Formula; Case; Theory; d(C–Ti) at the defect [Å]
AlN; substitutional Ti impurity at the Al site paired with a substitutional C impurity at the N site (TiAl–CN), charge state 0, C_3v symmetry; PBEsol at r2SCAN's lattice; 1.899